## originally bare monoclinic HfO2(-111) on which O has been replaced by 2 F at 10.7 per nm², recoil ejection of HfF5 from the surface, kick along the outward normal to the group HfF5 as a whole with ligands that it shared with its neighbours, which has 2 Hf-F and 3 F-Hf bonds to the surface and whose Hf lies 1.89 Å below the highest atom, 1.31 nm² cell at 0 K, one trajectory after a recoil of 8.789 eV, the departing fragment being the kicked atoms with any ligands that hung on them, less any that have broken away
r2SCAN molecular dynamics results
remark: may be off, as the trajectory didn't conserve energy well
rise of the departing fragment (at 23.04 fs): 0.55 Å
rise of the departing fragment (at 47.04 fs): 1.02 Å
rise of the departing fragment (at 80.04 fs): 1.53 Å
rise of the departing fragment (at 121.62 fs): 2.01 Å
rise of the departing fragment (at 177.3 fs): 2.51 Å
rise of the departing fragment (at 242.74 fs): 3.02 Å